Formula & Functional & Remark & Conduction band offset (YScO$_3$ relative to La$_{0.5}$Y$_{0.5}$Ga$_{0.5}$In$_{0.5}$O$_3$) [eV] \\
\hline
La$_{0.5}$Y$_{0.5}$Ga$_{0.5}$In$_{0.5}$O$_3$/YScO$_3$, coherently strained to (001)-oriented YScO$_3$ & a dielectric-dependent hybrid+SOC & this method failed a lab check: barrier for electrons & 1.314 \\